Computed values

According to WC, the (10-10) surface plane of hexagonal SnAgY (P6$_{3}$mc) (4.0 Å film) (remark: doubtful: it includes the strain energy of another functional's geometry) has a γ$_{surf}$ of 1.39 J/m2.